Within RPBE on r2SCAN geometries, the recoil ejection of F from the surface of TiN(100) with 3 F substituted for each N at 2.8 per nm², from the bare surface (0.71 nm² slab at 0 K, F launched along the outward normal from 2.13 Å below the top atom, 4 bonds to substrate Ti) (remark: not checked against measurements) is found to have a rigid dissociation energy for loss of neutral F (no atoms relaxed) of 5.57 eV. The etch step (*O)2SiF2 + HF(g) + NH3(g) → (*O)SiF3 + *OH + NH3(g) (HF breaking the Si-O back bond, with NH3 as the proton's relay; once the site has reacted with 2 HF) on α-quartz SiO2(0001) (bare, siloxane-bridged surface, no silanols) (cell area 1.44 nm²) was studied in RPBE//r2SCAN+rVV10 (remark: r2SCAN+rVV10 missed its lab check on barriers; a barrierless path may exist; a higher saddle may lie on the way; the saddle covers only a later part of the step; the saddle covers only part of the step), where its backward barrier from the surface-bound products equals 0.19 eV. the reaction Co(Me-amd)2* → Co(Me-amd)* + Me-amd* on Co/Si-terminated CoSi(100) precovered with 2.6 N(CH3)2 per nm² (1.56 nm² cell, Me-amd: N,N'-dimethylacetamidinate) was studied in r2SCAN+rVV10//rev-vdW-DF2 (remark: the same calculation in rev-vdW-DF2 missed its lab check on clean surfaces' barriers; a lower path may have been missed; DFT didn't follow the whole path; the slab's lower magnetic state isn't used; may be bound too weakly, as this method favours another spin), where its apparent activation energy relative to the gas-phase reactant equals -2.70 eV. a layer of atomic F on the Si/Ti-terminated C54-TiSi2(131) surface (axes a < b < c, 5.4 F atoms/nm²) was studied in RPBE on rescaled rev-vdW-DF2 geometries (remark: the same calculation in rev-vdW-DF2 missed its lab check on pure metals), where its ⟨E_ads⟩ per F, reference HF(g) − ½ H2(g), negative if exothermic equals -1.29 eV. Within r2SCAN on HSE06 geometries, C on O's site in rutile SnO2 (P42/mnm) (charge +3, spin 1/2, about C1 symmetry) (remark: this charge is never the stable one; a lower, rearranged state exists) is found to have a N↑ − N↓ summed over all C atoms of 0.49 electrons, a N↑ − N↓ summed over all O atoms of 0.39 electrons and a N↑ − N↓ summed over all Sn atoms of 0.13 electrons. Within PBEsol on r2SCAN geometries, an extra Co atom in amorphous ZrO2 (charge +1, Fermi level at mid-gap, mean over cells' lowest sites) (remark: not checked against measurements; a learned potential made the glass) is found to have an incorporation energy with respect to bulk Co of 1.15 eV and a solution energy relative to a free cobalt atom of -4.67 eV. the reaction of the F⁻ anion with Sn(OH)3–OSn(OH)3 (model compound for SnO2) that cleaves the Sn–O linkage in water (with 6 extra explicit water molecules and 1 M etchant, route where the new group first attaches to the metal) was studied in ωB97M-V/SMD//B3LYP-D4 (remark: this method missed its lab check; includes the metal's uptake of water; the metal may hold too few waters; forms with a further bridge, which can be much lower, were left out), where its first transition-state free energy referenced to the reactants at infinite separation (tin–fluorine bond formation, 25 °C) equals -83.5 kJ mol⁻¹, its Gibbs free energy of the intermediate (bond intact, new non-water ligand on the metal) relative to the separated reactants at 25 °C equals -143.1 kJ mol⁻¹ and its ΔG of the product complex vs. separated reactants (25 °C) equals -130.6 kJ mol⁻¹. An O atom (bonded to 2 In and 1 Ga at 1.77 to 2.11 Å) in amorphous indium gallium oxide with an atomic In:Ga ratio of 2:1 (undefected host, quenched structure no. 4) was studied in r2SCAN meta-GGA (remark: such values missed their lab check; a learned potential made the glass; the sign means little, as η is near 1), where its C_Q (e²qQ/h) of ¹⁷O equals 5.03 MHz and its quadrupole asymmetry parameter η equals 0.90.